Calculated properties

r2SCAN predicts that As3BrZn2 (C2/c, monoclinic) has an electron effective mass of 0.31 m_e.
r2SCAN gives RbYH4 (R-3m) a magnetic moment of 0.00 μB/atom.
G0W0 with the Bethe-Salpeter equation (from r2SCAN) gives scheelite-type BiF4Li an energy of the lowest direct exciton by G0W0 and the Bethe-Salpeter equation of 6.78 eV and a calculated binding energy of the exciton that the optical gap counts of 1.38 eV.
r2SCAN gives InLuPbS4 (Pnma, orthorhombic) a volume of 23.0 Å³/atom.
PBEsol predicts that C3NTi4 (Pm-3m, cubic) has a mean linear thermal expansion at 300 K in the full quasi-harmonic approximation by PBEsol of 6.3 10⁻⁶/K and a share of the other modes' expansion at 300 K that stiffening modes cancel, by PBEsol of 0.0 %.
HSE06 predicts that LiCaFeAs2 (P21/c) has a largest atomic moment of 3.57 μB and a magnetisation of 0.00 T.
r2SCAN gives Co4Ga5Ni2Pa3 (Immm, orthorhombic) a Fermi velocity of 2.46 10⁵ m/s.
HSE06 predicts that CsNb3O10Pb2 (P4/mmm, tetragonal) has a magnetic moment of 0.00 μB/atom.